Simulation summary

CoFe3Sc2 (space group P4_332, cubic) by DFT-r2SCAN → E_f -0.25 eV per atom
NaLa2BiSeS (space group R3m) by r2SCAN with the gap of HSE06, with independent particles → extinction coefficient κ of the film at a wavelength of 248 nm 1.33, Re(ñ) of the film at 248 nm 2.76
Ga2Nb5V (space group P-4m2, tetragonal) by DFT-r2SCAN (remark: the magnetic order is undecided) → magnetization M 0.00 Bohr magnetons per atom
perovskite-type BRh3Y by r2SCAN+rVV10 (remark: the magnetic order is undecided) → maximum local moment m_max 0.18 Bohr magnetons, μ0M 0.08 T, magnitude of the spin polarization at the Fermi level 4 %, lowest energy among non-FM spin configurations, referenced to FM 2 meV per magnetic atom
B2Ir2La (space group Fddd, orthorhombic), (111) surface by DFT-r2SCAN → workfunction 2.60 eV
Ga8In4Li6S5Se12Zn2 (space group P-3m1, trigonal) by DFT-HSE06 → computed min. direct gap 1.46 eV, computed fundamental gap including spin–orbit effects 1.44 eV
PSnTe3 (space group R-3, rhombohedral) by Meep, on r2SCAN with the gap of HSE06 → WGP extinction ratio at 365 nm 41.3 dB, transmission of the wire grid at 365 nm 63 %
Ta3Re (space group Immm) by DFT-r2SCAN → bulk modulus B 245 GPa
cubic zinc sulfide by DFT-r2SCAN → E_f -0.98 eV per atom [experimental value: formation enthalpy = -206 kJ/mol, or -1.068 eV/atom (zincblende, 298.15 K)]
Fe3Si2Ti (space group P-3m1, trigonal) by DFT-r2SCAN → average volume per atom 10.9 Å³ per atom
α-Hg2MoO4 (space group C2/c) by r2SCAN+rVV10 → E_f -1.40 eV per atom
Ca4IrZr (space group P4/nmm, tetragonal) by DFT-PBEsol → bulk modulus B 28 GPa